Calculated properties

We ran HSE06 hybrid DFT on Rh12TaTi19 (I4/mmm) and found that its DOS within ~0.4 eV of EF is 0.547 states/eV per atom.